Calculated properties

An O atom (bonded to 1 Ga and 2 Zn; to 2 Ga and 2 Zn without the defect; 3.23 Å from the defect) at interstitial H (charge -1; as a hydroxyl; nearest metals Zn at 2.2 Å, Zn at 2.5 Å, Ga at 2.7 Å, Ga at 2.8 Å and Ga at 3.0 Å) in amorphous Ga-Zn oxide (Ga:Zn = 1:1) was studied in DFT (r2SCAN) (remark: such values missed their lab check; a learned potential made the glass; metals trap two of the electrons), where its ¹⁷O quadrupolar coupling constant C_Q equals -3.37 MHz and its electric field gradient asymmetry parameter equals 0.86. An O atom (bonded to 3 In at 2.02 to 2.18 Å) in amorphous 10:1:1 indium-gallium-zinc oxide (defect-free quenched configuration #5) was studied in LAK on r2SCAN geometries (remark: such values missed their lab check; a learned potential made the glass), where its ¹⁷O quadrupolar coupling constant C_Q equals 2.06 MHz. An O atom (bonded to 3 In, 1 Ga and 1 Zn; 2.48 Å from the defect) at an O vacancy with one H 2.3 Å away (charge +1; as H on metal; the missing O was bonded to 1 In, 1 Ga and 2 Zn; the metals nearest to the vacant site are Ga at 2.0 Å, Zn at 2.2 Å, Zn at 2.4 Å, In at 3.0 Å and Ga at 3.1 Å) in a-InGaZnO$_{4}$ was studied in DFT (r2SCAN) (remark: such values missed their lab check; a learned potential made the glass), where its ¹⁷O quadrupolar coupling constant C_Q equals 2.29 MHz and its electric field gradient asymmetry parameter equals 0.31. Within LAK on r2SCAN geometries, an O atom (bonded to 1 In, 1 Ga and 2 Zn; 3.75 Å from the defect) at interstitial H (charge -1; as H on metal; nearest metals Ga at 1.6 Å, Ga at 1.9 Å, Zn at 3.1 Å, In at 3.1 Å and Ga at 3.4 Å) in amorphous 2:1:2 indium-gallium-zinc oxide (remark: such values missed their lab check; a learned potential made the glass; usually not the lowest form at this charge; includes a lasting rearrangement of the glass) is found to have a ¹⁷O quadrupolar coupling constant C_Q of -2.02 MHz. An O atom (bonded to 1 In and 2 Ga at 1.83 to 2.17 Å) in a-In-Ga-O (cation ratio In:Ga = 3:1) (defect-free quenched configuration #6) was studied in r2SCAN with semicore states (remark: such values missed their lab check; a learned potential made the glass), where its ¹⁷O quadrupolar coupling constant C_Q equals 4.67 MHz. An O atom (bonded to 1 In and 2 Ga; 2.15 Å from the defect) at an O vacancy (charge 0; the missing O was bonded to 1 In and 2 Ga; nearest metals Ga at 1.3 Å, Ga at 1.4 Å, In at 2.6 Å, Ga at 3.3 Å and In at 3.7 Å) in amorphous In-Ga oxide (In:Ga = 1:5) was studied in LAK on r2SCAN geometries (remark: such values missed their lab check; a learned potential made the glass), where its ¹⁷O quadrupolar coupling constant C_Q equals 5.55 MHz. An O atom (bonded to 1 In and 3 Zn; 3.69 Å from the defect) at interstitial H (charge -1; as a hydroxyl; nearest metals Zn at 2.2 Å, Zn at 2.4 Å, Zn at 2.5 Å, Zn at 2.5 Å and Zn at 2.6 Å) in a-In-Zn-O (cation ratio In:Zn = 1:3) was studied in DFT (r2SCAN) (remark: such values missed their lab check; a learned potential made the glass; it may ionize in a larger cell; metals trap two of the electrons, and in HSE06 such forms are almost never as stable as charge +1), where its ¹⁷O quadrupolar coupling constant C_Q equals -0.95 MHz and its electric field gradient asymmetry parameter equals 0.36. Within DFT (r2SCAN), an O atom (bonded to 3 In and 1 Zn; 3.35 Å from the defect) at an O vacancy (charge +2; the missing O was bonded to 1 Ga and 3 Zn; nearest metals Zn at 2.4 Å, Zn at 2.5 Å, Zn at 2.6 Å, Ga at 2.7 Å and In at 3.1 Å) in amorphous 3:2:1 indium-gallium-zinc oxide (remark: such values missed their lab check; a learned potential made the glass) is found to have a ¹⁷O quadrupolar coupling constant C_Q of 2.12 MHz and an electric field gradient asymmetry parameter of 0.38. Within HSE06 on r2SCAN geometries, an O atom (bonded to 1 In, 2 Ga and 1 Zn; 2.58 Å from the defect) at an O vacancy (charge 0; the missing O was bonded to 2 In, 1 Ga and 1 Zn; nearest metals In at 1.9 Å, Ga at 2.2 Å, Zn at 2.4 Å, In at 2.8 Å and Ga at 3.5 Å) in amorphous In-Ga-Zn oxide (In:Ga:Zn = 2:3:1) (remark: such values missed their lab check; a learned potential made the glass) is found to have a ¹⁷O quadrupolar coupling constant C_Q of -1.76 MHz. Within DFT (r2SCAN), an O atom (bonded to 2 Ga and 1 Zn; 3.52 Å from the defect) at an O vacancy holding one H (charge -1; as H on metal; the missing O was bonded to 2 Ga and 1 Zn; nearest metals Ga at 1.6 Å, Zn at 1.8 Å, Ga at 3.1 Å, Zn at 3.4 Å and Ga at 3.5 Å) in amorphous Ga-Zn oxide (Ga:Zn = 2:1) (remark: such values missed their lab check; a learned potential made the glass; metals trap two of the electrons) is found to have a ¹⁷O quadrupolar coupling constant C_Q of 5.73 MHz and an electric field gradient asymmetry parameter of 0.69. An O atom (bonded to 3 In and 1 Zn; 3.76 Å from the defect) (the lower in coupling of 2 such) at interstitial H (charge -1; as a hydroxyl; nearest metals Zn at 2.3 Å, Zn at 2.4 Å, Ga at 2.7 Å, Zn at 2.9 Å and Ga at 3.0 Å) in amorphous 2:1:3 indium-gallium-zinc oxide was studied in LAK on r2SCAN geometries (remark: such values missed their lab check; a learned potential made the glass; it may ionize in a larger cell; metals trap two of the electrons, and in HSE06 such forms are almost never as stable as charge +1), where its ¹⁷O quadrupolar coupling constant C_Q equals 2.20 MHz. An O atom (bonded to 2 In and 1 Ga; 3.47 Å from the defect) at an O vacancy holding two H (charge 0; as two H on metals; the missing O was bonded to 3 In; nearest metals In at 1.9 Å, In at 2.1 Å, In at 2.3 Å, In at 3.1 Å and Ga at 3.4 Å) in amorphous 2:1:1 indium-gallium-zinc oxide was studied in HSE06 on r2SCAN geometries (remark: such values missed their lab check; a learned potential made the glass), where its ¹⁷O quadrupolar coupling constant C_Q equals 5.27 MHz. Within LAK on r2SCAN geometries, an O atom (bonded to 2 In, 1 Ga and 1 Zn at 1.97 to 2.35 Å) in amorphous In-Ga-Zn oxide (In:Ga:Zn = 3:1:1) (defect-free, quenched sample 6) (remark: such values missed their lab check; a learned potential made the glass) is found to have a ¹⁷O quadrupolar coupling constant C_Q of -3.95 MHz. An O atom (bonded to 1 In and 2 Ga at 1.83 to 2.24 Å) (the lower in coupling of 2 such) in a-In-Ga-O (cation ratio In:Ga = 1:1) (defect-free quenched configuration #7) was studied in r2SCAN with semicore states (remark: such values missed their lab check; a learned potential made the glass), where its ¹⁷O quadrupolar coupling constant C_Q equals 3.74 MHz. An O atom (neighbours Zn at 1.95 Å (which has 5 O), Zn at 1.99 Å (4 O), Zn at 2.02 Å (4 O), In at 2.08 Å (4 O); 2.54 Å from the defect) at interstitial H (charge -1; as H on metal; nearest metals Zn at 1.7 Å, In at 1.9 Å, In at 2.8 Å, Zn at 2.8 Å and Zn at 2.9 Å) in a-In-Zn-O (cation ratio In:Zn = 1:5) was studied in HSE06 on r2SCAN geometries (remark: such values missed their lab check; a learned potential made the glass; usually not the lowest form at this charge), where its ¹⁷O quadrupolar coupling constant C_Q equals 1.47 MHz and its electric field gradient asymmetry parameter equals 0.63. An O atom (bonded to 1 In and 2 Ga; 2.94 Å from the defect) at an O vacancy holding one H (charge -1; as H on metal; the missing O was bonded to 2 In and 1 Ga; nearest metals In at 1.6 Å, Ga at 1.8 Å, In at 2.5 Å, Ga at 3.1 Å and Ga at 3.3 Å) in a-In-Ga-O (cation ratio In:Ga = 1:2) was studied in LAK on r2SCAN geometries (remark: such values missed their lab check; a learned potential made the glass; metals trap two of the electrons, and in HSE06 such forms are almost never as stable as charge +1), where its ¹⁷O quadrupolar coupling constant C_Q equals 5.08 MHz.